HSE gives K2TaSbO6 [Fm-3m] a calculated smallest direct gap of 4.45 eV. GGA-PBE predicts that the +2%-strained H3CO–Si–Si(O)–H dimer configuration has a sum of the strain and steric energies of 1.07 eV per dimer and an ionization potential of 4.55 eV. Our DFT code (PBEsol) gives In2O3: In2O3 with 1 Al, 1 N and 2 H added, and 1 In removed, in charge state −1, structure 67b3df a ΔE vs. initial structure of -3.42 eV. r2SCAN-D4 geometry with tabulated atomic radii gives Cd-doped GaPO4 (ATO framework) with a charge-compensating proton a pore limiting diameter of 3.6 angstrom. r²SCAN predicts that YTa5Ru4 [P4/mmm] has a crystallographic density Dx of 13.57 g/cm3, an energy above the convex hull of competing phases of 6 meV/atom, a crystal binding energy relative to isolated atoms of 7.30 eV/atom and a total DOS at the Fermi energy of 0.37 per eV per atom. r²SCAN predicts that CsNaWO4 [I-4] has a crystallographic density Dx of 4.25 g/cm3, an energy above the convex hull of competing phases of 31 meV/atom and a crystal binding energy relative to isolated atoms of 5.33 eV/atom. r2SCAN+U predicts that Au2CrO6 [Ccce] has an E_f of -0.73 eV/atom. r²SCAN predicts that K2ZrO2(O2) [C2/c] has a calculated smallest direct gap of 4.05 eV. r²SCAN predicts that K3W2Co4As6 [C2/m] has a volume per atom of 20.6 Å³ per atom. r²SCAN predicts that PrScGe [I4/mmm] has a volume per atom of 25.3 Å³ per atom. the study of a defect (r2SCAN, against HSE06's band edges) gives a H interstitial (H(i)) in alpha-LaS2 an energy of formation of the defect with the Fermi energy at the gap centre, in the growth limit that favours it of 1.23 eV. r²SCAN gives the (201) surface plane of YNiIr2B2 [Cmmm] (non-spin-polarized) a surface energy per unit area of 1.96 J m-2. HSE gives BaSbO2Cl [P4/nmm] a calculated energy band gap of 1.80 eV. r²SCAN predicts that LiI·H2O [Imma] has a volume per atom of 15.6 Å³ per atom. Our DFT code (PBEsol) gives 20 nm Si:As ([As] = 1×10²¹ cm⁻³) on Si:Ga ([Ga] = 1×10¹⁷ cm⁻³) after a 1250 °C/0.05 s anneal a drive-in length of 8.11 nm, a R_□ of 253 Ω/sq, an abruptness at the junction of 0.650 nm/decade and an activated dopant concentration at the surface of 22.7 10¹⁹ cm⁻³. VASP (PBE+U) predicts that Ag(100)|NiO|NiO|NiO at −0.3% strain has a work function (WF) of 3.53 eV, an ordering energy of 61.0 meV and a work of separation (WoS) of 0.460 J m-2.